Computed values

Task: estimate the rev-vdW-DF2 result for an ordered monolayer of the aminosilane C8H21NSi (O-H* + R-SiMe2(NMe2) → O-SiMe2R* + HNMe2, R = butyl) on hydroxylated wurtzite ZnO(0001), with 5.6 bridging OH per nm² (2.22 molecules per nm², 2 per cell) (remark: not checked against measurements; the polar slab has an unscreened field).
Answer: per-molecule reaction energy ΔEr (from the uncoated surface and gaseous reactant, ΔEr < 0 favorable) -1.08 eV and energy change per unit area on reaction of the gas with the uncoated surface (negative if energy is released) -2.4 eV/nm²

Q: What does optB88-vdW on rev-vdW-DF2 geometries give for an ordered monolayer of the sulfonic acid C6H6O3S (R-SO3H → RSO3* + H*, R = phenyl, H* on a surface anion) on pristine RuO2(110) (2.55 molecules per nm², 1 per cell) (remark: not checked against measurements; r2SCAN+rVV10's magnetism here may be an artefact; without spin, though the layer may be magnetic)?
A: The per-molecule reaction energy ΔEr (from the uncoated surface and gaseous reactant, ΔEr < 0 favorable) is -3.63 eV.

Task: estimate the BEEF-vdW on rev-vdW-DF2 geometries result for an ordered monolayer of the phosphonic acid C18H39O3P (R-PO(OH)2 → RPO3* + H2, R = octadecyl) on bare Ir(111) (3.93 molecules per nm², 1 per cell) (remark: not checked against measurements; a thicker slab probably binds a little more strongly).
Answer: per-molecule reaction energy ΔEr (from the uncoated surface and gaseous reactant, ΔEr < 0 favorable) -1.64 eV

Q: What does BEEF-vdW on rev-vdW-DF2 geometries give for an ordered monolayer of the silanetriol C11H26O3Si (O-H* + R-Si(OH)3 → O-Si(OH)2R* + H2O, R = undecyl) on 4H-SiC(0001), with one OH on each top Si atom (3.49 molecules per nm², 2 per cell) (remark: not checked against measurements; on the hexagonally stacked one of this polytype's two terraces; the silanes aren't cross-linked)?
A: The per-molecule reaction energy ΔEr (from the uncoated surface and gaseous reactant, ΔEr < 0 favorable) is -0.75 eV.

Q: What does optB88-vdW on rev-vdW-DF2 geometries give for an ordered monolayer of C6H6O (R-OH → RO* + H*, R = phenyl, H* on a surface anion) on unpassivated (110) face of rutile-structured GeO2 (2.8 molecules per nm², 1 per cell) (remark: not checked against measurements; sensitive to the slab's thickness)?
A: The per-molecule reaction energy ΔEr (from the uncoated surface and gaseous reactant, ΔEr < 0 favorable) is -1.92 eV.

Task: estimate the rev-vdW-DF2 result for an ordered monolayer of the sulfonic acid C8H18O3S (R-SO3H → RSO3* + H*, R = octyl, H* on a surface anion) on pristine GaN(10-10) (4.06 molecules per nm², 2 per cell) (remark: not checked against measurements).
Answer: per-molecule reaction energy ΔEr (from the uncoated surface and gaseous reactant, ΔEr < 0 favorable) -4.01 eV and energy change per unit area on reaction of the gas with the uncoated surface (negative if energy is released) -16.3 eV/nm²

Task: estimate the rev-vdW-DF2 result for an ordered monolayer of the alcohol C12H26O (R-OH → RO* + ½ H2, R = dodecyl) on clean copper (100) surface (4.51 molecules per nm², 2 per cell) (remark: not checked against measurements).
Answer: per-molecule reaction energy ΔEr (from the uncoated surface and gaseous reactant, ΔEr < 0 favorable) -1.38 eV, energy change per unit area on reaction of the gas with the uncoated surface (negative if energy is released) -6.2 eV/nm² and work function Φ of the uncoated substrate 4.81 eV

Q: What does optB88-vdW on rev-vdW-DF2 geometries give for an ordered monolayer of the thiol C11H25NS (R-SH → RS* + ½ H2, R = 11-aminoundecyl) on clean cobalt (0001) surface (5.44 molecules per nm², 2 per cell) (remark: not checked against measurements)?
A: The per-molecule reaction energy ΔEr (from the uncoated surface and gaseous reactant, ΔEr < 0 favorable) is -3.00 eV.